Computed values

[SCAN+rVV10] NbS (space group P-3m1, no. 164), substitutional Pd on the Nb site, 1 in every 18 substituted: density of states within about 0.4 eV of the Fermi level = 0.536 states/eV per atom
[PBEsol] Y8CTe3S3 (space group R-3m, no. 166), substitutional Se on the S site, 1 in every 6 substituted: density of states within about 0.4 eV of the Fermi level = 0.447 states/eV per atom
[HSE06] Ga8Mg3Sr3 (space group C2/m, no. 12), substitutional Zn on the Ga site (5-fold site), 1 in every 16 substituted: density of states within about 0.4 eV of the Fermi level = 0.252 states/eV per atom
[r2SCAN+rVV10] Ag8LaTe6 (space group R-3, no. 148), substitutional In on the Ag site (7-fold site), 1 in every 16 substituted: density of states within about 0.4 eV of the Fermi level = 0.138 states/eV per atom
[HSE06] CaTaAs2 (space group R-3m), Si substituting for As, 1 in 14: density of states within about 0.4 eV of the Fermi level = 0.364 states/eV per atom
[r2SCAN+rVV10+SOC] ZnAu4PdMg2 (space group P4/mmm, no. 123), substitutional Ga on the Au site, 1 in every 16 substituted (remark: doubtful): density of states within about 0.4 eV of the Fermi level = 0.281 states/eV per atom
[PBEsol] Ru2MgGe2 (space group I4/mmm, no. 139): density of states within about 0.4 eV of the Fermi level = 0.378 states/eV per atom
[PBEsol] Cu5Au3 (space group Cmmm, no. 65), substitutional Zn on the Cu site (site 1 of 3), 1 in every 20 substituted: density of states within about 0.4 eV of the Fermi level = 0.281 states/eV per atom
[HSE06] PtIr3Ge4 (space group Pm, no. 6), neutral Ge self-interstitial, 32 atoms per supercell: density of states within about 0.4 eV of the Fermi level = 0.128 states/eV per atom
[r2SCAN+rVV10] CoFe3Nb2 (space group P6_3/mmc, no. 194), substitutional Cu on the Fe site, 1 in every 18 substituted: density of states within about 0.4 eV of the Fermi level = 1.043 states/eV per atom, spin polarisation near the Fermi level = 9.35 %, net spin moment of the cell = 49.33 μB, largest spin moment on one atom = 2.643 μB
[r2SCAN+rVV10] TiV2Ir (space group F-43m), Cr substituting for V (next to 4 Ti and 4 V), 1 in 16: density of states within about 0.4 eV of the Fermi level = 0.750 states/eV per atom
[PBEsol] In2V3TiC2 (space group P3m1, no. 156): density of states within about 0.4 eV of the Fermi level = 0.605 states/eV per atom
[HSE06] Sn2Si5C6Ge (space group P1, no. 1): density of states within about 0.4 eV of the Fermi level = 0.083 states/eV per atom
[r2SCAN] Ta8CrMo11C8N12 (space group P3m1): density of states within about 0.4 eV of the Fermi level = 0.231 states/eV per atom
[HSE06] MgLa3Al2 (space group P4/mmm), Ga substituting for Al, 1 in 8: density of states within about 0.4 eV of the Fermi level = 0.552 states/eV per atom
[rMS-RPBEl] D022 VAl3 (space group I4/mmm): density of states within about 0.4 eV of the Fermi level = 0.267 states/eV per atom
[r2SCAN+SOC] Al2AuBaGe (space group I4mm, no. 107), substitutional Si on the Ge site, 1 in every 5 substituted: density of states within about 0.4 eV of the Fermi level = 0.300 states/eV per atom
[PBEsol+SOC] Pd2Co3 (space group P6_3/mmc, no. 194): density of states within about 0.4 eV of the Fermi level = 1.051 states/eV per atom, largest spin moment on one atom = 1.901 μB, largest orbital moment on one atom, in size = 0.097 μB
[r2SCAN] Sc5AsSe4 (space group Immm, no. 71), neutral antisite As on the Se sublattice (site 1 of 2), 30 atoms per supercell: density of states within about 0.4 eV of the Fermi level = 0.526 states/eV per atom
[PBEsol] NiRh2MgC (space group P4/mmm, no. 123), neutral vacant Mg site, 30 atoms per supercell: density of states within about 0.4 eV of the Fermi level = 0.608 states/eV per atom
[r2SCAN] Ag2LaSi2 (space group I4/mmm, no. 139): density of states within about 0.4 eV of the Fermi level = 0.256 states/eV per atom
[r2SCAN] TiNi6Si4 (space group P-6m2, no. 187): density of states within about 0.4 eV of the Fermi level = 0.505 states/eV per atom
[optB86b-vdW] Ta5Al3 (space group Fmmm), Hf substituting for Ta (14-fold site), 1 in 20: density of states within about 0.4 eV of the Fermi level = 0.538 states/eV per atom
[PBEsol] CuRh2Si (space group P4/mmm, no. 123): density of states within about 0.4 eV of the Fermi level = 0.487 states/eV per atom
[r2SCAN+SOC] Sn2In6AgAu7 (space group Pmm2, no. 25), neutral In self-interstitial, 32 atoms per supercell: density of states within about 0.4 eV of the Fermi level = 0.310 states/eV per atom
[rev-vdW-DF2] Ti3Se4 (space group P6_3/m, no. 176), substitutional Re on the Ti site, 1 in every 12 substituted: density of states within about 0.4 eV of the Fermi level = 0.631 states/eV per atom
[PBEsol] Zr3IrNi2Zn3 (space group P-62m), Mn substituting for Ni, 1 in 6: density of states within about 0.4 eV of the Fermi level = 0.743 states/eV per atom
[GFN1-xTB (tight binding)] 1T-NbSe2 (space group P-3m1), Re substituting for Nb, 1 in 9 (remark: doubtful: it relaxed to a cell whose proportions differ from the given one's by over 8%): density of states within about 0.4 eV of the Fermi level = 0.891 states/eV per atom
[PBEsol] Y2RhAl8 (space group P4/mmm): density of states within about 0.4 eV of the Fermi level = 0.289 states/eV per atom
[r2SCAN] BiSn2Ba3O9 (space group P-3m1, no. 164), neutral antisite Bi on the Sn sublattice, 30 atoms per supercell: density of states within about 0.4 eV of the Fermi level = 0.081 states/eV per atom
[HSE06] NbVGe2Sb2 (space group P4mm), Sc substituting for Nb, 1 in 4: density of states within about 0.4 eV of the Fermi level = 0.266 states/eV per atom
[rVV10] Al3CuNiPdHf3 (space group P-6, no. 174): density of states within about 0.4 eV of the Fermi level = 0.579 states/eV per atom